Q: What does HSE06-D3(BJ)//r²SCAN+rVV10 give for the reaction [C4H12NSi]* + RuCpEt(CO)2 → [C4H12NSi]Ru(C5H5)Et(CO)* + CO (RuCpEt(CO)2 = dicarbonyl(cyclopentadienyl)(ethyl)ruthenium) at a full inhibitor layer of bis(dimethylamino)dimethylsilane (bound by SiMe2(NMe2)2 + H* → SiC4H12N* + C2H7N; 2.1 per nm²), less one molecule per cell, on amorphous SiO2 with 4.1 OH per nm² (1.45 nm² cell) (remark: not checked against measurements; an unconfirmed saddle; one patch of a glass that a learned potential made; the reference layer relaxed to a lower form; the slab has a lower form)?
A: The transition-state level, with the zero of energy at the separated reactants is 1.83 eV and the surface reaction barrier starting from the adsorbed state is 2.67 eV.

Q: What does r²SCAN+rVV10 give for bis(acetylacetonato)dicarbonylruthenium adsorbed on a full inhibitor layer of butanethiol (bound by BuSH → C4H9S* + ½ H2; 5.6 per nm²), less one molecule per cell, on bare TiN(100) (1.78 nm² cell) (remark: not checked against measurements; its electronic state is in doubt; the reference layer relaxed to a lower form)?
A: The molecular adsorption energy (negative if bound) is -0.59 eV.

Q: What does r²SCAN+rVV10 give for tris(cyclopentadienyl)lanthanum adsorbed on amorphous HfO2 with 6.7 OH per nm² (1.19 nm² cell) (remark: one patch of a glass that a learned potential made)?
A: The shortest adsorbate–surface La–O distance (La of the adsorbate, O of the surface) is 2.62 angstrom, the largest La-C bond stretch on adsorption is 4 % and the q_Bader of the adsorbed molecule is -0.03 e.

Task: estimate the transition-state theory on rev-vdW-DF2//r²SCAN+rVV10 result for the reaction MoCl5 → MoCl4* + Cl* at a full inhibitor layer of phenylphosphonic acid (bound by PhPO3H2 + OH* → PC6H6O3* + H2O; 3.6 per nm²) on amorphous Al2O3 with 7.2 OH per nm² (1.11 nm² cell, gas at 10 Pa) (remark: not checked against measurements; a higher saddle may lie on the way; an unconfirmed saddle; one patch of a glass that a learned potential made; the product can fall back, so it assumes a further step that takes 1 s; the slab has a lower form; with estimated vibrations).
Answer: log10 of the net turnover frequency in s⁻¹ at 250 °C, neglecting competing reactions -25.7, log10 of the net turnover frequency in s⁻¹ at 400 °C, neglecting competing reactions -23.0 and log10 of the net turnover frequency in s⁻¹ at 550 °C, neglecting competing reactions -21.3

Task: estimate the transition-state theory on optB88-vdW//r²SCAN+rVV10 result for the reaction MoOF3* + H2 → MoHOF2* + HF on Cu2O(100) with 5.6 bridging OH per nm² (a model of copper's native oxide), carrying the product of O-H* + MoOF4 → O-MoOF3* + HF (1.43 nm² cell, gas at 10 Pa) (remark: not checked against measurements; the precursor's own reaction is doubtful).
Answer: k_B T² d ln k/dT for the reaction from the adsorbed state at 250 °C 1.12 eV, log10 k_fwd (k_fwd in s⁻¹, adsorbed reactant) at 250 °C -0.7, log10 of the reverse rate constant in s⁻¹ at 250 °C 11.6, E_a for desorption of the gaseous product (Arrhenius, 250 °C) 0.43 eV, base-10 logarithm of the product desorption rate constant in s⁻¹ at 250 °C 11.1 and log10 of the probability of reaction per gas-surface collision at 250 °C -13.9

Task: estimate the transition-state theory on HSE06-D3(BJ)//r²SCAN+rVV10 result for H2 adsorbed on amorphous MoO3 with 4.1 OH per nm² (a model of molybdenum's native oxide), carrying the product of Ru(PhEt)(Et-chd) → Ru(PhEt)* + Et-chd (simulation cell cross-section 1.46 nm²) (remark: not checked against measurements; a structure isn't fully relaxed; includes a rearrangement of the surface; its electronic state is in doubt; one patch of a glass that a learned potential made; the precursor's own reaction is doubtful).
Answer: log10 of the rate coefficient for molecular desorption in s⁻¹ at 150 °C 8.2, log10 of the rate coefficient for molecular desorption in s⁻¹ at 250 °C 9.7, log10 of the rate coefficient for molecular desorption in s⁻¹ at 350 °C 10.7 and log10 of the rate coefficient for molecular desorption in s⁻¹ at 450 °C 11.5

Q: What does rev-vdW-DF2//r²SCAN+rVV10 give for the reaction Ru(EtCp)(dmpd) → C14H19Ru* + H* (by C-H scission; Ru(EtCp)(dmpd) = (2,4-dimethylpentadienyl)(ethylcyclopentadienyl)ruthenium) at a full inhibitor layer of 3-hexyne (bound by hexyne → C6H9* + ½ H2; 2.7 per nm²), less one molecule per cell, on Cu(111) (clean surface) (simulation cell cross-section 1.48 nm²) (remark: not checked against measurements; the inhibitors move aside, over an unknown barrier)?
A: The adsorbed-product state energy with respect to the isolated reactants is 0.24 eV.

Task: estimate the transition-state theory on rev-vdW-DF2//r²SCAN+rVV10 result for isopropoxodimethylaluminium adsorbed on a full inhibitor layer of butanethiol (bound by BuSH → C4H9S* + ½ H2; 6.1 per nm²), less one molecule per cell, on W(110) (clean surface) (at a gas pressure of 10 Pa, in a 1.48 nm² simulation cell) (remark: not checked against measurements; the reference layer relaxed to a lower form; with estimated vibrations).
Answer: log10 θ_eq of the intact molecule at 250 °C, neglecting reactions -9.5